DFT results

ωB97M-V/SMD//B3LYP-D4 with no outer waters run on addition of neutral H4SiO4 to [MoO(OH)3(H2O)] yielding [MoO(H3SiO4)(OH)2(H2O)2] in aqueous medium, ligand, in any protonation state: silicate (remark: not checked against measurements, and ωB97M-V/SMD's mean absolute error on binding constants is 9.3 log units) finished: logarithm of the equilibrium constant (log_10 K) at 25 °C = 0.1, standard Gibbs free energy of reaction at 25 °C = -0.6 kJ mol⁻¹
DD-PBE0 on HSE06 geometries run on wurtzite AlN, substitutional Li impurity at the Al site, charge +1, spin 3/2, about C3v symmetry, nucleus: N with 4 Al at 1.88 to 1.90 Å, 2.93 Å from the atom with the most spin, mean of 6 alike finished: isotropic ¹⁴N hfcc = 0.77 MHz, ¹⁴N dipolar HFCC A_dip (A∥ = A_iso + 2A_dip) = 0.85 MHz, quadrupolar coupling constant C_Q for nitrogen-14 = 0.20 MHz, Voronoi spin population of the atom = 0.043 electrons
LDA + Landauer transport run on Mn-decorated Σ3(111)/[1-10] coherent twin GB in fcc-Ir, solute in place of Ir, solute density per area 3.12 nm⁻² (remark: the same calculation in r2SCAN missed its lab check on pure metals' clean boundaries; what a magnetic solute adds depends strongly on the functional; may not be converged) finished: specific resistance for spin-up electrons = 0.308 fΩ m², spin-down resistance-area product = 0.615 fΩ m²
LAK ΔSCF on r2SCAN geometries run on amorphous mixed oxide of indium, gallium and zinc in the atomic proportions 2:1:2, Zn atom (with a share of the trapped electrons; neighbours O at 1.94, 1.99 and 2.09 Å; nearest metal Ga at 2.45 Å; 1.84 Å from the defect) at an O vacancy (charge 0; the missing O was bonded to 1 In, 1 Ga and 1 Zn; nearest metals Ga at 1.7 Å, Zn at 1.8 Å, Zn at 2.6 Å, In at 2.9 Å and Ga at 3.7 Å) (remark: not checked against measurements; a learned potential made the glass) finished: core-electron binding energy shift ΔCEBE of Zn 2p from the Zn mean in the defect-free film = -0.36 eV
r2SCAN run on interstitial Mo in amorphous MgAl2O4, q = +3 e, averaged over the simulation cells (remark: a learned potential made the glass) finished: Bader charge of molybdenum (Mo) at the saddle point of the diffusion hop = 1.75 e, M_tot (migration transition state) = 3 μB, first-neighbor distance of Mo at the saddle point for migration = 1.92 Å, saddle-point strain energy of the amorphous network during migration = 8.09 eV
ωB97M-V/SMD//B3LYP-D4 run on peroxyacetic acid/HF oxidation of the Si-Si bond in the silicon cluster model Si(SiH3)2F-SiH3, in water, nonconcerted oxidation, 3 additional explicit H₂O, 1 M preformed etchant complex (remark: this method missed its lab check; in ωB97M-V/SMD it lies below a neighboring minimum, so is no barrier from that side) finished: ΔG_TS1 referenced to the separate reactants (Si–O bond making and H transfer, T = 25 °C) = 37.3 kJ mol⁻¹
ωB97M-V/C-PCM//B3LYP-D4 run on the aqueous cleavage of the Si-H bond of Si(CH3)3-H (a cluster model of hydrogen-rich SiC or SiCO) by OH⁻, 3 further explicit waters, etchant at 1 mol/L, associative path (remark: this method missed its lab check) finished: G(reactant complex) − G(separated reactants) at 25 °C = 40.5 kJ mol⁻¹, ΔG of TS1 for Si-O bond formation at 25 °C with respect to the separate reactants = 86.8 kJ mol⁻¹, free-energy difference at 25 °C (first intermediate, an adduct, minus separated reactants) = 73.0 kJ mol⁻¹, ΔG of TS2 vs. separated reactants (Si–H cleavage, 25 °C) = 84.8 kJ mol⁻¹, ΔG of the second intermediate vs. separated reactants (bond broken, new group bound to the center, 25 °C) = 30.7 kJ mol⁻¹, ΔG of the product complex vs. separated reactants (25 °C) = -71.1 kJ mol⁻¹
LAK on r2SCAN geometries run on amorphous indium-zinc oxide (1:5 In:Zn), Zn atom (bonded to 4 O; 2.85 Å from the defect) at interstitial H (charge +1; as a hydroxyl; nearest metals Zn at 2.3 Å, Zn at 2.4 Å, Zn at 2.8 Å, Zn at 2.8 Å and Zn at 2.8 Å) (remark: such values missed their lab check; a learned potential made the glass) finished: nuclear quadrupole coupling constant C_Q of ⁶⁷Zn = -16.3 MHz
r2SCAN+rVV10 run on bare Ru(0001) surface, gain peak (mostly the antisymmetric deformation of CH3 bonded to Ru and Si) in the infrared difference spectrum (after less before, reacting groups only, field normal to the surface, 20 cm-1 line width) of the step SiHMe3 → SiMe3* + H*, lateral cell size 1.0 nm² (remark: such values missed their lab check in r2SCAN+rVV10; the product may have lower forms) finished: harmonic frequency = 1336 cm^-1
r2SCAN+rVV10 run on α-cristobalite SiO2(101) surface with 4.9 single silanol groups/nm², reaction O-WF5* + tBuOH → O-WF4(OtBu)* + HF (co-reactant's ligand exchange; following O-H* + WF6 → O-WF5* + HF; the grafted W is bonded to one O of the surface), periodic cell with a 1.63 nm² cross section finished: TS bond length of the new H-F bond = 1.06 Å, TS bond length of the new W-O bond = 1.96 Å, TS bond length of the scissile O-H bond = 1.32 Å, TS bond length of the scissile W-F bond = 2.29 Å, lower bound on the magnitude of the TS imaginary frequency = 328 cm^-1
r2SCAN+rVV10//rev-vdW-DF2 run on an adlayer of NO on Al-terminated NiAl(100), 1.0 nm² cell (remark: not checked against measurements; the surface itself rearranges; at best metastable in rev-vdW-DF2) finished: mean adsorption energy (per adsorbate, negative for favorable adsorption) at a surface density of 11.0 nm⁻² = -3.51 eV
HSE06 ΔSCF on r2SCAN+rVV10 geometries run on hydroxyl-covered monoclinic HfO2(-111) with OH densities of 2.3 nm⁻² (terminal) and 2.3 nm⁻² (bridging), S atom (bonded to 3 F, and to O of the surface) of intact adsorbed SF4, θ = 0.76 nm⁻² (remark: its lab check passed, but had no case like this; partly dissociated, with a bond stretched by over 18%; at best metastable, as a reacted form is lower; less sure, as electrons probably drifted into a level that the hole pulls down; functionals disagree widely) finished: S 2p3/2 binding energy (referenced to the vacuum level of the adsorbate-free surface, calibrated to one measured line) = 175.81 eV
PBEsol run on Al2Ti (Cmmm), antisite disorder, long-range order parameter 0.74, where 1 is ordered and 0 random, begun with parallel moments (remark: relaxed without spin) finished: root-mean-square displacement of atoms from their ideal lattice positions = 0.08 Å, max. principal strain vs. ideal crystal of equal volume, any cell, ±2 % points = 0.9 %
RPBE run on adsorbed PH3 on bare Re(0001), coverage 0.95 per nm², reacted: split into PH (on Re) and 2 × H (on Re), 2 P-H bonds opened (remark: the same calculation in r2SCAN+rVV10 missed its lab check; other products may be lower) finished: reactive adsorption energy relative to the gas-phase molecule (negative = exothermic) = -2.68 eV
HSE06 run on anatase (O2Ti), substitutional N impurity at the O site, μ_tot(q = +7) = 0 μB, μ_tot(q = +6) = 1 μB (remark: it has rearranged away from the named sites; the same atoms are lower as another defect; one charge is never the lowest (negative U); an unsure charge correction; one vibration describes it poorly; from an extrapolated curve; such values missed their lab check) finished: S (q = +6, from the q = +7 geometry) = 45
ωB97M-V/C-PCM//B3LYP-D4 run on aqueous cleavage of the Si-O bond of Si(OH)3-OAl(OH)3⁻ (a cluster model of a silicate of Al) by water (helped by H3PO4), 3 added explicit waters, c(etchant) = 1 mol/L, along the associative path (remark: this method missed its lab check; in ωB97M-V/SMD it lies below a neighboring minimum, so is no barrier from that side; includes the metal's uptake of water; the metal may hold too few waters; forms with a further bridge, which can be much lower, were left out) finished: ΔG_TS1 referenced to the separate reactants (Si–O bond making and H transfer, T = 25 °C) = 49.7 kJ mol⁻¹